Calculated properties

InF3 surface with (01-12) orientation, ligand transfer F* + HI → I* + HF, which hands I to a top In atom (originally bonded to 6 F), 1.17 nm² cell; RPBE//r²SCAN+rVV10 (remark: not checked against measurements); energy of the most strongly bound state found relative to the separated reactants: -1.17 eV; ΔE from the most strongly bound state found to the isolated products: 0.72 eV
amorphous AlOF, ligand transfer F* + AlCl(CH3)2 → Cl* + AlF(CH3)2, which hands Cl to a top Al atom (originally bonded to 4 F and 2 O), 1.39 nm² cell; rev-vdW-DF2//r²SCAN+rVV10 (remark: not checked against measurements; one site of one small amorphous model; the starting site has a lower form); energy of the most strongly bound state found relative to the separated reactants: -1.85 eV; ΔE from the most strongly bound state found to the isolated products: 2.11 eV
glassy AlF3, ligand transfer F* + Zn(C2H5)2 → C2H5* + ZnF(C2H5), which hands C2H5 to a top Al atom (originally bonded to 5 F), 1.39 nm² cell; RPBE//r²SCAN+rVV10 (remark: not checked against measurements; one site of one small amorphous model); energy of the most strongly bound state found relative to the separated reactants: -0.29 eV; ΔE from the most strongly bound state found to the isolated products: 0.95 eV
sixfold-coordinated site on ScF3(100), ligand transfer F* + SiCl2(CH3)2 → Cl* + SiFCl(CH3)2, which hands Cl to a top Sc atom (originally bonded to 6 F), 1.62 nm² cell; r²SCAN+rVV10 (remark: not checked against measurements); energy of the most strongly bound state found relative to the separated reactants: -1.55 eV
F-covered GaN(0001) having three F atoms for each four uppermost Ga, ligand transfer F* + Hacac → acac* + HF, which hands acac to a top Ga atom (originally bonded to 3 N and 3 F), 1.40 nm² cell; r²SCAN+rVV10 (remark: not checked against measurements; the polar slab has an unscreened field); energy of the most strongly bound state found relative to the separated reactants: -3.17 eV
fluorinated bixbyite In2O3(111) with 3.4 F/nm², ligand transfer F* + HBr → Br* + HF, which hands Br to a top In atom (originally bonded to 3 O and 3 F), 1.78 nm² cell; HSE06-D3(BJ)//r²SCAN+rVV10 (remark: not checked against measurements); energy of the most strongly bound state found relative to the separated reactants: -2.13 eV; ΔE from the most strongly bound state found to the isolated products: 1.06 eV
am-Al2O3 with 7.2 F per nm² of surface, ligand transfer F* + AlH(CH3)2 → H* + AlF(CH3)2, which hands H to a top Al atom (originally bonded to 2 O and 2 F), 1.11 nm² cell; rev-vdW-DF2//r²SCAN+rVV10 (remark: not checked against measurements; one patch of a glass that a learned potential made; the surface is metastable, as it has a lower form); energy of the most strongly bound state found relative to the separated reactants: -2.23 eV; ΔE from the most strongly bound state found to the isolated products: 2.03 eV
MgF2(110), ligand transfer F* + SiBr4 → Br* + SiFBr3, which hands Br to a top Mg atom (originally bonded to 5 F), 1.58 nm² cell; ωB97M-V//r²SCAN+rVV10 (remark: not checked against measurements); energy of the most strongly bound state found relative to the separated reactants: -1.18 eV
m-ZrO2(-111) fluorinated to 18.0 F per nm², ligand transfer F* + TiCl4 → Cl* + TiFCl3, which hands Cl to a top Zr atom (originally bonded to 5 F and 3 O; already with 1 Cl in place of as many F), 1.33 nm² cell; r²SCAN+rVV10 (remark: not checked against measurements; the starting surface has a lower form; the surface is metastable, as it has a lower form); energy of the most strongly bound state found relative to the separated reactants: -1.09 eV
β-phase ZrF4(-111), ligand transfer F* + Ga(CH3)3 → CH3* + GaF(CH3)2, which hands CH3 to a top Zr atom (originally bonded to 6 F), 1.80 nm² cell; RPBE//r²SCAN+rVV10 (remark: not checked against measurements); energy of the most strongly bound state found relative to the separated reactants: 0.68 eV; ΔE from the most strongly bound state found to the isolated products: 0.50 eV
fluorinated β-phase Ga2O3(010) with 11.6 F per square nanometre, ligand transfer F* + BCl3 → Cl* + BFCl2, which hands Cl to a top Ga atom (originally bonded to 3 F and 2 O), 1.37 nm² cell; rev-vdW-DF2//r²SCAN+rVV10 (remark: not checked against measurements; the surface is metastable, as it has a lower form); energy of the most strongly bound state found relative to the separated reactants: -1.53 eV
m-HfO2(-111) fluorinated to 18.3 F per nm², ligand transfer F* + Sn(acac)2 → acac* + SnF(acac), which hands acac to a top Hf atom (originally bonded to 5 F and 3 O), 1.31 nm² cell; HSE06-D3(BJ)//r²SCAN+rVV10 (remark: not checked against measurements; the starting site has a lower form; the surface is metastable, as it has a lower form); energy of the most strongly bound state found relative to the separated reactants: -2.83 eV; ΔE from the most strongly bound state found to the isolated products: 2.01 eV